When the barium yttrium osmium oxide Ba2YOsO6 [Fm-3m] is calculated with r2SCAN (remark: not the ground state), the theoretical largest energy gap near the Fermi level is 0.654 eV and the theoretical ε(lowest unoccupied) − ε(highest occupied) is 0.654 eV.